Calculated properties

Sr$_3$BiTe$_4$ [I4/mmm]
functional: r²SCAN+rVV10
imaginary part of the interband dielectric function at 3 eV: 3.2
imaginary part of the interband dielectric function at 5 eV: 6.2